DFT results

DFT (PBEsol) run on rubidium scandium indium chloride (Rb2ScInCl6) (space group R-3), neutral interstitial hydrogen (H(i)), 30 atoms per supercell finished: total spin moment per cell = 1 μ_B
DFT (PBEsol) run on Rb2Ag2SeTe (space group P-6m2), silver-site platinum (Pt(Ag)) (next to 3 Te), 1 of 8 replaced (remark: doubtful: the moment doesn't fit the electron count, so bands are partly filled on this k-mesh) finished: total spin moment per cell = 0.652 μ_B, maximum atom-resolved spin moment = 0.178 μ_B
r2SCAN meta-GGA run on 2H delafossite CuAlO2, copper-site palladium (Pd(Cu)), 1 of 8 replaced finished: total spin moment per cell = 1 μ_B, maximum atom-resolved spin moment = 0.349 μ_B
DFT-LDA run on HfZr3S7Se (space group P3m1), zirconium-site niobium (Nb(Zr)) (site 1 of 3), 1 of 9 replaced (remark: doubtful: the moment doesn't fit the electron count, so bands are partly filled on this k-mesh) finished: total spin moment per cell = 0.625 μ_B, maximum atom-resolved spin moment = 0.243 μ_B
DFT (PBEsol) run on barium yttrium oxide (BaY2O4) (space group Fd-3m), neutral vacant barium site (Vac(Ba)), 28 atoms per supercell finished: total spin moment per cell = 2 μ_B, maximum atom-resolved spin moment = 0.380 μ_B
HLE16 run on Mg2PN3 (space group Cmc2_1), phosphorus-site boron (B(P)), 1 of 6 replaced finished: total spin moment per cell = 2 μ_B, maximum atom-resolved spin moment = 0.608 μ_B
EV93 run on K5CoPoO2 (space group P4/mmm), polonium-site tellurium (Te(Po)), 1 of 4 replaced finished: total spin moment per cell = 8.001 μ_B, maximum atom-resolved spin moment = 1.802 μ_B
r2SCAN meta-GGA run on stannite-type Cu2HgGeS4, copper-site selenium (Se(Cu)), 1 of 8 replaced (remark: doubtful) finished: total spin moment per cell = 0.333 μ_B, maximum atom-resolved spin moment = 0.095 μ_B
r2SCAN+rVV10 run on wurtzite InN (space group P63mc), Cr substituting for In, 1 in 24 (remark: doubtful: the moment doesn't fit the electron count, so bands are partly filled on this k-mesh) finished: total spin moment per cell = 2 μ_B, maximum atom-resolved spin moment = 1.778 μ_B
r2SCAN+D3(BJ)-ATM run on potassium titanium tungsten nitride (K2TiWN4) (space group I-4), neutral vacant nitrogen site (Vac(N)), 40 atoms per supercell finished: total spin moment per cell = 1 μ_B, maximum atom-resolved spin moment = 0.160 μ_B
r2SCAN meta-GGA run on Sn2As2Te5 (space group P-3m1), tellurium-site chlorine (Cl(Te)) (next to 3 As and 3 Sn), 1 of 20 replaced (remark: doubtful: the moment doesn't fit the electron count, so bands are partly filled on this k-mesh) finished: total spin moment per cell = 0.665 μ_B, maximum atom-resolved spin moment = 0.054 μ_B
DFT (PBEsol) run on RbNa4I5 (space group C2/m), neutral I vacancy (next to 4 Na and 2 Rb), 30-atom cell (remark: doubtful: the moment doesn't fit the electron count, so bands are partly filled on this k-mesh) finished: total spin moment per cell = 0.751 μ_B, maximum atom-resolved spin moment = 0.029 μ_B
DFT-LDA run on magnesium aluminum selenide (Mg3Al2Se6) (space group R3), neutral aluminum self-interstitial (Al(i)), 33 atoms per supercell (remark: doubtful) finished: total spin moment per cell = 0.333 μ_B, maximum atom-resolved spin moment = 0.156 μ_B
r2SCAN meta-GGA run on nickel tantalum oxide (NiTaO4) (space group I4_1md), neutral vacant oxygen site (Vac(O)) (next to 2 Ni and 1 Ta), 36 atoms per supercell finished: total spin moment per cell = 8 μ_B, maximum atom-resolved spin moment = 1.433 μ_B
PBEsol+D3 run on calcium gallium oxide (CaGa4O7) (space group C2/c), gallium-site lead (Pb(Ga)) (site 2 of 2), 1 of 8 replaced finished: total spin moment per cell = 0.944 μ_B, maximum atom-resolved spin moment = 0.209 μ_B
r2SCAN+D4 run on magnesium cadmium zinc oxide (MgCd3Zn2O6) (space group R3), neutral vacant cadmium site (Vac(Cd)), 24 atoms per supercell finished: total spin moment per cell = 2 μ_B, maximum atom-resolved spin moment = 0.454 μ_B
r2SCAN meta-GGA run on La2MoO6 (space group I41/acd), Pb substituting for Mo, 1 in 4 finished: total spin moment per cell = 2 μ_B, maximum atom-resolved spin moment = 0.177 μ_B
AM05 run on wurtzite-stannite Cu2ZnGeS4, copper-site cobalt (Co(Cu)), 25% Co doping finished: total spin moment per cell = 2 μ_B, maximum atom-resolved spin moment = 1.807 μ_B
DFT (PBEsol) run on Ba3SeF3 (space group R-3), Sb substituting for Se, 1 in 4 finished: total spin moment per cell = 0.999 μ_B, maximum atom-resolved spin moment = 0.013 μ_B
r2SCAN meta-GGA run on SrPbHf2O6 (space group Amm2), In substituting for Pb, 1 in 4 finished: total spin moment per cell = 1 μ_B, maximum atom-resolved spin moment = 0.214 μ_B
r2SCAN meta-GGA run on chalcopyrite CuAlTe2, aluminum-site hafnium (Hf(Al)), 25% Hf doping finished: total spin moment per cell = 1 μ_B, maximum atom-resolved spin moment = 0.546 μ_B
r2SCAN+D3(BJ)-ATM run on cadmium mercury selenide (Cd2HgSe3) (space group R3), cadmium-site gold (Au(Cd)) (site 1 of 2), 1 of 8 replaced (remark: doubtful) finished: total spin moment per cell = 0.481 μ_B, maximum atom-resolved spin moment = 0.104 μ_B
DFT (PBEsol) run on indium gallium aluminum phosphide (In3Ga3Al2P8) (space group Pm), neutral vacant phosphorus site (Vac(P)) (site 5 of 8), 32 atoms per supercell (remark: doubtful: the moment doesn't fit the electron count, so bands are partly filled on this k-mesh) finished: total spin moment per cell = 0.667 μ_B, maximum atom-resolved spin moment = 0.056 μ_B
r2SCAN+D3(BJ) run on TiCu3O4 (space group P2/m), neutral Cu vacancy (site 1 of 3), 32-atom cell (remark: doubtful: the moment doesn't fit the electron count, so bands are partly filled on this k-mesh) finished: total spin moment per cell = 4.44 μ_B, maximum atom-resolved spin moment = 0.631 μ_B